Computed values

Crystal	Symmetry	Functional	Result
La$_2$AgIn$_7$	P4mm	r2SCAN meta-GGA	ρλ along the worst axis 82.2 ×10⁻¹⁶ Ω m²
Ti6Ge2Sb	P-62m	r2SCAN meta-GGA	ρλ along the worst axis 60.1 ×10⁻¹⁶ Ω m²
Ba$_2$Rh$_5$Sb$_4$	Fmmm	r2SCAN meta-GGA	ρλ along the worst axis 42.3 ×10⁻¹⁶ Ω m²
LaY3Rh4	R-3m	r2SCAN meta-GGA	ρλ along the worst axis 16.9 ×10⁻¹⁶ Ω m²
NiCu	Pmmn	r2SCAN meta-GGA	ρλ along the worst axis 10.6 ×10⁻¹⁶ Ω m²; spin polarization of the current 54 %
SrIn$_6$Sn$_4$	P$\bar{6}$m2	r2SCAN meta-GGA	ρλ along the worst axis 21.5 ×10⁻¹⁶ Ω m²
HfTa8Nb2	C2/m	r2SCAN meta-GGA	ρλ along the worst axis 8.58 ×10⁻¹⁶ Ω m²
Y$_2$CoP	P2$_1$/m	r2SCAN meta-GGA	ρλ along the worst axis 98.0 ×10⁻¹⁶ Ω m²
BaRh3Ge2	Imma	r2SCAN meta-GGA	ρλ along the worst axis 43.9 ×10⁻¹⁶ Ω m²
Y$_2$ZrCu	P4/mmm	r2SCAN meta-GGA	ρλ along the worst axis 19.0 ×10⁻¹⁶ Ω m²
Nb$_2$Ni$_2$GeSi	Pmc2$_1$	r2SCAN meta-GGA	ρλ along the worst axis 31.3 ×10⁻¹⁶ Ω m²
Nb3CS3	P21/m	r2SCAN meta-GGA	ρλ along the worst axis 111 ×10⁻¹⁶ Ω m²